Computed values

Within r2SCAN, Mn substituting for Cu at the (211) twin boundary in θ-CuAl₂ (one solute atom per 0.74 nm²) (remark: not checked against measurements) is found to have a segregation energy from a substitutional site in bulk CuAl2 (negative if bound) (most stable site) of -0.23 eV.